DFT results

| Formula | Space group | Functional | Remark | Calculated lowest unoccupied minus highest occupied band energy on the Brillouin-zone sampling grid (can exceed the band gap, 0 if smaller than 0.1 eV) [eV] |
|---|---|---|---|---|
| HoV6Pb4Si2 | P6/mmm | DFT-PBE | 4f levels left out | 0.00 |
| Sr2CuFeF9 | P21 | DFT-r2SCAN | - | 1.29 |
| EuB₄O₇ | No. 31 | PBE+U | - | 4.18 |
| Li₂Ti₂VO₇ | No. 11 | DFT-r2SCAN | - | 0.91 |
| Ca2YCr3O8 | P4/mmm | DFT-r2SCAN | - | 0.00 |
| Y3Fe2In7 | R-3m | DFT-PBE | - | 0.00 |
| Ca₂Fe₂O₅ | No. 9 | DFT-r2SCAN | - | 1.27 |
| NiZnV₂O₇ | No. 5 | PBE+U | - | 2.56 |
| Tb₇Ni₄InSi₁₂ | No. 83 | DFT-PBE | 4f levels left out | 0.00 |
| NaLuCo₂F₈ | No. 97 | DFT-r2SCAN | - | 2.33 |
| Rb₅FeO₄ | No. 31 | PBE+U | - | 1.55 |
| LiV₃O₂F₆ | No. 14 | PBE+U | - | 1.57 |